Simulation summary

r2SCAN+U gives CrIn₃O₆ in Ia3̄ a calculated band gap of 2.13 eV.
r2SCAN+U gives TiMnLu₂O₆ in P2₁/c (remark: without scattering by spins) a r2SCAN+U phonon thermal conductivity in the a direction at room temperature from Boltzmann transport theory of 2.49 W/(m K), a lattice thermal conductivity along the b axis at room temperature (BTE, r2SCAN+U) of 2.07 W/(m K), a lattice thermal conductivity along the c axis at room temperature (BTE, r2SCAN+U) of 2.25 W/(m K), a largest principal value of the r2SCAN+U BTE lattice thermal conductivity tensor at room temperature of 2.49 W/(m K) and an average lattice thermal conductivity of the isotopically pure crystal at room temperature (BTE, r2SCAN+U) of 2.22 W/(m K).
r2SCAN with the gap of HSE06, with independent particles predicts that Ag3AsS4 in Pmn21 has a max. principal RI (λ = 1550 nm) of 2.69.
r2SCAN+rVV10 gives VTe₄ in P4/mcc a crystallographic density Dx of 6.32 g/cm3, an energy relative to competing phases of 88 meV/atom and an E_coh per atom of 3.20 eV per atom.
a fit to the RPA's screening (on r2SCAN's bands) gives Al₃YN₄ in Cm a range-separation parameter of 1.36 Å⁻¹.
revTPSS gives AlTa₃ in Cmcm a formation enthalpy of -0.15 eV per atom. Measurements on AlTa3 (phase not stated) find a formation enthalpy of -0.0964 eV/atom (298 K, Knudsen effusion mass spectrometry).
r²SCAN gives Ga₂NiSe₄ in P3̄m1 a bulk modulus B0 of 28 GPa.
Meep, on r2SCAN+rVV10 gives cubic antiperovskite SnBa₃O an extinction ratio of the wire grid at 248 nm of 17.5 dB and a wire-grid polarizer transmittance at 248 nm of 42 %.